DFT results

tetragonal intermetallic SrAg3Ga (#107)
functional: r²SCAN
density of states within about 0.2 eV of the Fermi level: 0.447 states/eV per atom